{"compound": "non-crystalline InGaZnO4", "system": "Zn atom (bonded to 4 O; 3.56 Å from the defect) at an O vacancy holding one H (charge -1; as H on metal; the missing O was bonded to 3 In and 1 Zn; nearest metals Zn at 1.7 Å, In at 2.0 Å, In at 2.3 Å, In at 2.3 Å and Zn at 3.0 Å)", "method": "r2SCAN meta-GGA", "remark": "such values missed their lab check; a learned potential made the glass; it may ionize in a larger cell; metals trap two of the electrons, and in HSE06 such forms are almost never as stable as charge +1", "⁶⁷Zn NQCC (C_Q) [MHz]": -12.7, "electric-field-gradient (EFG) asymmetry η": 0.48}
{"compound": "amorphous Ga-Zn oxide (Ga:Zn = 1:5)", "system": "Zn atom (neighbours O at 1.94, 1.96 and 2.03 Å; H at 1.72 Å; nearest metal Zn at 2.67 Å; 1.72 Å from the defect) at an O vacancy holding one H (charge -1; as H on metal; the missing O was bonded to 4 Zn; nearest metals Zn at 1.4 Å, Zn at 1.6 Å, Zn at 1.8 Å, Zn at 2.2 Å and Zn at 3.6 Å)", "method": "r2SCAN meta-GGA", "remark": "such values missed their lab check; a learned potential made the glass; metals trap two of the electrons, and in HSE06 such forms are almost never as stable as charge +1; the sign means little, as η is near 1", "⁶⁷Zn NQCC (C_Q) [MHz]": -22.7, "electric-field-gradient (EFG) asymmetry η": 0.94}